Computed values

HSE06 on r2SCAN geometries gives an O atom (bonded to 3 In and 1 Zn; 3.77 Å from the defect) at an O vacancy holding one H (charge -1; as H on metal; the missing O was bonded to 2 In and 2 Zn; nearest metals In at 2.0 Å, Zn at 2.0 Å, In at 2.5 Å, Zn at 2.8 Å and Ga at 3.6 Å) in InGaZnO4 in the amorphous phase (remark: such values missed their lab check; a learned potential made the glass; it may ionize in a larger cell; metals trap two of the electrons, and in HSE06 such forms are almost never as stable as charge +1; the sign means little, as η is near 1) a ¹⁷O NMR quadrupolar coupling parameter C_Q of -2.57 MHz.